Formula & Space group & Functional & Remark & Calculated band gap [eV] \\
\hline
Cu$_{2}$BeGeTe$_{4}$ & I$\bar{4}$ & HSE06 hybrid DFT & - & 0.68 \\
KMo$_{3}$Se$_{3}$ & P6$_{3}$/m & HSE06 hybrid DFT & - & 0.00 \\
AgTi$_{2}$(AsO$_{4}$)$_{3}$ & R$\bar{3}$c & r2SCAN meta-GGA & - & 2.15 \\
barium monoferrite (BaFe$_{2}$O$_{4}$) & Cmc2$_{1}$ & HSE06 hybrid DFT & - & 4.65 \\
FeN$_{2}$F$_{2}$ & C2/m & HSE06 hybrid DFT & - & 4.24 \\
KGaPo$_{2}$ & I4/mcm & r²SCAN+rVV10 & - & 0.50 \\
K$_{2}$SrCr$_{3}$H$_{12}$ & R$\bar{3}$m & HSE06 hybrid DFT & - & 0.00 \\
carbon tetrafluoride (CF$_{4}$) & C2/c & HSE06 hybrid DFT & - & 12.15 \\
La$_{2}$PtP$_{2}$ & P6$_{3}$/mmc & HSE06 hybrid DFT & - & 0.00 \\
NaBiO$_{2}$ & C2/c & HSE06 hybrid DFT & - & 2.00 \\
Rb2CeSb2O6 & C2/m & r²SCAN+rVV10 & - & 1.97 \\
SrHg$_{2}$Br$_{6}$ & C2/m & HSE06 hybrid DFT & - & 2.37 \\
quadruple perovskite SmCu3Mn4O12 & Im-3 & HSE06 hybrid DFT & 4f levels left out & 0.00 \\
Hg$_{2}$HfCl$_{5}$ & P$\bar{1}$ & r²SCAN+rVV10 & - & 0.00 \\
LaNi$_{2}$Au$_{3}$ & P6/mmm & HSE06 hybrid DFT & - & 0.00 \\
VNi$_{4}$Al$_{5}$ & P4/mmm & r2SCAN meta-GGA & - & 0.00 \\